- an adlayer of AlCl on Al/Ru-terminated RuAl(110), 1.01 nm² cell: optB88-vdW//rev-vdW-DF2 (remark: not checked against measurements; at best metastable in rev-vdW-DF2; a forced packing, past saturation) adsorption energy per adsorbate averaged over the adlayer, 12.8 per square nanometre, negative if bound -2.12 eV